Calculated properties

With GGA-PBEsol, we obtain for MnFe3 (Pm-3n) (remark: doubtful: the cell and its end members may not have kept one structure) a mixing energy relative to Mn and Fe in the Pm-3n structure of -6.688 meV/atom.